{"compound": "stannite Cu2MnSnSe4", "space_group": "I-42m", "method": "PBE", "formation enthalpy [eV/atom]": -0.32}
{"compound": "SrSeS", "space_group": "Ima2", "method": "r2SCAN+rVV10", "formation enthalpy [eV/atom]": -1.61}
{"compound": "Ba4S3I2", "space_group": "No. 12", "method": "r2SCAN+rVV10", "formation enthalpy [eV/atom]": -2.25}
{"compound": "MnCuRb2Cl6", "space_group": "No. 139", "method": "PBE", "formation enthalpy [eV/atom]": -1.35}
{"compound": "U2POTe2", "space_group": "No. 139", "method": "r2SCAN+rVV10", "formation enthalpy [eV/atom]": -1.70}
{"compound": "CrTaSi", "space_group": "No. 62", "method": "r²SCAN", "formation enthalpy [eV/atom]": -0.45}
{"compound": "Ag2BiTeI3", "space_group": "Amm2", "method": "r2SCAN+D4", "formation enthalpy [eV/atom]": -0.33}
{"compound": "HfSeS", "space_group": "No. 156", "method": "r²SCAN", "formation enthalpy [eV/atom]": -1.69}
{"compound": "Li3Mg2Hg", "space_group": "P3m1", "method": "r²SCAN", "formation enthalpy [eV/atom]": -0.20}
{"compound": "TaTlF6", "space_group": "No. 166", "method": "PBE", "formation enthalpy [eV/atom]": -2.99}
{"compound": "Pt2NaK3As4", "space_group": "No. 2", "method": "r2SCAN+rVV10", "formation enthalpy [eV/atom]": -0.57}
{"compound": "CsNaMn2As2", "space_group": "P4/nmm", "method": "r2SCAN+rVV10", "formation enthalpy [eV/atom]": -0.62}
{"compound": "RhSm", "space_group": "No. 62", "method": "PBE", "formation enthalpy [eV/atom]": -0.69}
{"compound": "Li4Ge3O8", "space_group": "P4132", "system": "no spin", "method": "r2SCAN+U", "formation enthalpy [eV/atom]": -2.12}
{"compound": "t-ZrO2", "method": "HSE06", "formation enthalpy [eV/atom]": -3.57, "experiment": "ZrO2 (phase not stated): formation enthalpy -1100.6 kJ/mol, or -3.8023 eV/atom (298 K)"}
{"compound": "PtSiS", "space_group": "No. 14", "method": "r2SCANh", "formation enthalpy [eV/atom]": -0.82}
{"compound": "HfAc2SrO6", "space_group": "No. 14", "method": "r²SCAN", "formation enthalpy [eV/atom]": -3.60}
{"compound": "La2SrSi2O8", "space_group": "No. 166", "method": "r²SCAN", "formation enthalpy [eV/atom]": -3.45}
{"compound": "ULaO4", "space_group": "No. 141", "method": "r²SCAN", "formation enthalpy [eV/atom]": -3.68}
{"compound": "UCoH", "space_group": "Cmcm", "method": "r²SCAN", "formation enthalpy [eV/atom]": -0.05}
{"compound": "Zr5CuP3", "space_group": "P63/mcm", "method": "r²SCAN", "formation enthalpy [eV/atom]": -1.05}
{"compound": "BeFe7TaHf3", "space_group": "No. 156", "method": "r²SCAN", "formation enthalpy [eV/atom]": -0.20}
{"compound": "Hf2Lu2O7", "space_group": "No. 1", "method": "r²SCAN", "formation enthalpy [eV/atom]": -3.81}
{"compound": "tetragonal scheelite BiVO4", "space_group": "I41/a", "method": "r2SCAN+U", "formation enthalpy [eV/atom]": -2.04}